First-principles data

compound; space group; case; method; remark; net moment [μB/atom]
W2Mo2Co; Cm; -; BEEF-vdW; -; 0.37
Fr2NaFeCl6(110) slab; Fm-3m; 11.0 Å thick layer; r2SCAN; -; 0.50
MoInO4(001) slab; P2_1/c; 7.3 Å thick layer; TASK; -; 0.00
MnPt3Sb8; R-3; -; GAM; not the ground state; 0.25
VMnFeGa(110) slab; F-43m; 4.0 Å thick layer; PBEsol; doubtful; 0.59
Ce2Fe2O3S2; I4/mmm; -; rMS-RPBEl; doubtful; 0.66
Ir2CoAl(11-20) slab; P3m1; 8.1 Å thick layer; HSE06; -; 0.52
Co4Zn; I4/m; -; r2SCAN+SOC; -; 1.38
iron monostannide (FeSn); -; film, in (10-11) orientation,, ≈8 Å thick, Sn → Pb substitution at the outermost Sn sites; HSE06; -; 1.36
dicobalt germanide (Co2Ge); Pnma; (100) surface plane, 9.9 Å thick layer; r2SCAN+rVV10; -; 0.96
V2MnSi6; C222; -; PBEsol; -; 0.07
MnGaGe(001) slab; I4/mmm; 11.5 Å thick layer; HSE06; -; 1.26